Simulation summary

DFT-HSE06 run on 33R-silicon carbide in R3m, (0001) in-plane biaxial strain of +1.5% finished: computed VBM–CBM gap = 2.80 eV [measured: unstrained SiC (33R, R3m): band gap = 3.0 eV]
PET-OMat-S (machine-learned potential) run on Ru2Al3 in I4/mmm, ε = +2% along [100], all other strain components zero finished: lowest zone-center optical phonon frequency (negative if imaginary) = 136.1 cm-1
r2SCAN+SOC run on RuSn2 in I4/mcm finished: average DOS within approximately ±0.4 eV of the Fermi level = 0.635 states/eV per atom
optB88-vdW+U run on MnTe in Cmc21 finished: highest spin moment of any atom = 4.534 Bohr magnetons [measured: MnTe (NiAs type, P63/mmc): ordered moment = 5 μB (for Mn)]
DFT-r2SCAN run on HfGeO4 (hafnium germanate) in Cmmm, at 5 GPa finished: distance from Ge to its farthest first-shell neighbor = 1.941 Å, ΔV/V = -1.966 %
DFT-PBEsol run on Ti3Mo in Cmcm (remark: doubtful) finished: electron-phonon interaction constant lambda = 1.129, electron MFP at 300 K = 1.376 nm
SCAN+rVV10 run on CdI2-type hafnium diselenide, at 6 GPa finished: volume per atom = 22.2 Å³/atom
DFT-HSE06 run on Na2LiCe3S6 in C2/m finished: highest spin moment of any atom = 0.982 Bohr magnetons, formation energy referenced to the R-3m phases of NaCeS2 and LiCeS2 = 7.003 meV atom⁻¹
DFT-HSE06 run on RhPt2Pd in P4/mmm finished: average DOS within approximately ±0.2 eV of the Fermi level = 1.156 states/eV per atom, mean carrier speed at the Fermi energy = 3.887 10⁵ m/s, Hill-averaged shear modulus G_H = 58.30 GPa, Hill-averaged Young's modulus = 162.2 GPa, stiffness matrix element C11 = 299.4 GPa, stiffness matrix element C12 = 222.5 GPa
DFT-PBEsol run on CaZnSi in Imma finished: longitudinal wave velocity of the polycrystalline aggregate = 5.677 km s⁻¹, polycrystalline shear wave velocity = 3.405 km s⁻¹, Debye temperature from elastic wave velocities = 427.2 K
r2SCAN+D3(BJ) run on TiRe3S6Te2 in P3m1 finished: volume per atom = 19.6 Å³/atom
DFT (LDA) run on Ir2ZnGa in Fm-3m finished: average DOS within approximately ±0.2 eV of the Fermi level = 0.234 states/eV per atom, mean carrier speed at the Fermi energy = 9.882 10⁵ m/s
DFT-HSE06 run on ordered CdS0.25Se0.75 in P-4m2 finished: computed direct gap E_g,dir = 1.370 eV
DFT-PBEsol run on Cu2Zn4GeSi in P-6m2 (remark: without LO-TO splitting) finished: ω_max(Γ) = 279 cm-1
DFT-r2SCAN run on CrMnCoSi in F-43m (remark: doubtful: the run may have ended in a false, metastable or unconverged electronic or spin state) finished: bulk modulus K = 186 GPa
TM run on MoNb in Fd-3m finished: volume per atom = 16.5 Å³/atom